First-principles data

With HSE06, we obtain for a Bi_S center in triclinic ordered GeSe0.25S0.75 (space group P-1) (atomically ordered alloy, substitution at the 2i Wyckoff site, 3 neighbouring Ge atoms, average site–Ge distance 2.43 Å) a d_min(Bi–Ge), q = +1 of 2.75 Å, a distance of the Bi atom from the lattice site, charge +1 of 0.09 Å, a d_min(Bi–Ge), q = 0 of 2.74 Å, a distance of the Bi atom from the lattice site, charge 0 of 0.18 Å, a d_min(Bi–Ge), q = -1 of 2.74 Å and a distance of the Bi atom from the lattice site, charge -1 of 0.30 Å.